Calculated properties

crystal; space group; case; method; result
ordered Ta1.5Nb0.5CN; P-6m2; (11-20) surface, thickness t = 6.0 Å; r²SCAN; DOS near EF (about ±0.2 eV) 0.567 states/eV per atom
eulytite (bismuth orthosilicate); -; substitutional B impurity at the Si site, 1-in-6 replacement; r²SCAN; "total spin magnetic moment of the cell 0.999 Bohr magnetons; largest local spin magnetic moment μ_spin 0.094 Bohr magnetons"
TaWN2 (tantalum tungsten nitride); Cmc2_1; (010) surface, thickness t = 8.7 Å; HSE06; DOS near EF (about ±0.2 eV) 0.191 states/eV per atom
Ta-Cu-Zn compound TaCuZn2; P4mm; (110) surface, thickness t = 5.9 Å; PBEsol; computed Eg 0.00 eV
Au-Cu compound AuCu7; Fm-3m; neutral Cu-on-Au antisite, 32 atoms per supercell; r²SCAN; "average nearest-neighbor outward relaxation at the defect site -0.058 Å; maximum host-atom displacement Δr_max 0.058 Å"
La-Ir-Al compound LaIrAl; P-62m; substitutional Ga impurity at the Al site, x_Ga = 16.7%; HSE06; DOS near EF (about ±0.4 eV) 0.538 states/eV per atom
Fe3AuO (iron gold oxide); Cmcm; substitutional S impurity at the O site, 1-in-6 replacement; r²SCAN; "cell length a 2.816 Å; b lattice parameter 10.35 Å; unit-cell parameter c 8.791 Å; mean dopant-site bond length (CN = 6) 2.251 Å; ΔV/V (per-atom volumes) 2.806 %"
V2Ni9Ge (vanadium nickel germanide); P4/mmm; neutral vacant vanadium site, 48-atom cell, chemical potentials of the pure elements; r²SCAN; formation energy 1.24 eV